Simulation summary

| Formula | Space group | System | Functional | Result |
|---|---|---|---|---|
| Na2CaLaV4O10F2 | Pm | - | r2SCAN | highest magnetic moment on any atom 0.93 μ_B; saturation magnetic polarisation Js 0.00 T; magnitude of the spin polarisation of the Fermi-level density of states 0.00 %; energy of the lowest non-ferromagnetic order relative to the ferromagnetic state -39 meV per magnetic atom |
| Gd2CrNiSi4 | Pmmn | (101) surface | r2SCAN | vacuum work function 3.13 eV |
| Y2RuO5(O2) | Pmc2_1 | - | r2SCAN+rVV10 | highest magnetic moment on any atom 1.18 μ_B; saturation magnetic polarisation Js 0.17 T; magnitude of the spin polarisation of the Fermi-level density of states 100 %; energy of the lowest non-ferromagnetic order relative to the ferromagnetic state 10 meV per magnetic atom |
| Sr2InAlO5 | Pnma | - | r2SCAN | calculated smallest valence-to-conduction band separation at the same k-point 3.16 eV |
| CuHg2NiO4 | P2/c | - | r2SCAN | density 9.44 g cm⁻³; energy relative to competing phases 70 meV/atom; cohesion energy 3.22 eV atom⁻¹ |
| FeScTaO5 | P2_1/c | - | r2SCAN+U | calculated band gap 2.68 eV |
| ZnVN2 | I-42d | - | r2SCAN | enthalpy of formation -0.69 eV atom⁻¹ |
| Cr4B | Pmmm | - | r2SCAN | magnetic moment per atom 0.11 μB per atom |
| Mg2Mn3Ga | R-3m | - | r2SCAN | enthalpy of formation -0.08 eV atom⁻¹ |
| Ni2WO6 | P4_2/mnm | - | r2SCAN+U | volume per atom 10.1 Å³ per atom |
| BaSrIn2Se5 | Pca2_1 | - | r2SCAN | enthalpy of formation -1.48 eV atom⁻¹ |
| ZnMo2O7 | C2 | - | HSE06 | calculated smallest valence-to-conduction band separation at the same k-point 3.51 eV |